{"formula": "Ti3Ir2NiGa3", "sg": "P-62m", "xc": "MACE-MPA-0 (machine-learned potential)", "B_0 [GPa]": 146}
{"formula": "In4SSe2Te3", "sg": "Cm", "case": "substitutional germanium impurity at the indium site (next to 5 Te), 1/12 substitution", "xc": "LDA", "remark": "doubtful: the cells may differ in a second way, such as a distortion that only some of them made, so their differences needn't come from the stated change", "D(E) averaged from about 0.4 eV below to about 0.4 eV above E_F [states/eV per atom]": 0.316}
{"formula": "RhSn2", "sg": "Fm-3m", "case": "(311) surface, 11.4 Å film", "xc": "PBEsol", "workfunction [eV]": 4.6}
{"formula": "Mg3La3Au2In", "sg": "P-62m", "xc": "HSE06", "remark": "doubtful: it includes the strain energy of another functional's geometry", "formation energy [eV/atom]": -0.6}